Computed values

- InAuPd in R-3m, (11-20) surface plane, 4.4 Å film: HSE06 (remark: doubtful: it includes the strain energy of another functional's geometry) surface formation energy 0.79 J/m^2
- NaMg2InSe4 in I-42m, (100) surface, 9.4 Å film: BEEF-vdW (remark: doubtful: it includes the strain energy of another functional's geometry) surface formation energy 0.62 J/m^2
- SnMgK2Te4 in I-42m, (100) surface plane, 4.3 Å film: HSE06 surface formation energy 0.16 J/m^2
- Ga2ZnV in I-4m2, (100) surface plane, 3.6 Å film: PET-OMat-S (machine-learned potential) surface formation energy 1.44 J/m^2
- Al2IrLa in Cmcm, (001) surface plane, 11.0 Å film: vdW-DF-C09 (remark: doubtful: it includes the strain energy of another functional's geometry) surface formation energy 1.67 J/m^2
- BaSr3Zn2 in P4mm, (110) surface, 11.1 Å film: r2SCAN+SOC (remark: doubtful: it includes the strain energy of another functional's geometry) surface formation energy 0.47 J/m^2
- TlSbO4 in Cmmm, (010) surface, 10.8 Å film: GGA-PBEsol surface formation energy 0.40 J/m^2
- L12 Co3V, (311) surface plane, 4.2 Å film: MEAM (force field) surface formation energy 2.32 J/m^2